First-principles data

According to r2SCAN+rVV10 on rescaled rev-vdW-DF2 geometries, O at a subsurface interstitial site of the Ni/Si-terminated NiSi(010) surface (axes b < a < c, weakest-bound O of an adlayer of 10.4 atoms/nm² (6 per cell) moved below the surface to its most stable site 2.15 to 4.3 Å deep, other O atoms left on the surface) (remark: the same calculation in rev-vdW-DF2 missed its lab check on pure metals) has a relative energy (on-surface oxygen taken as zero) of 3.27 eV.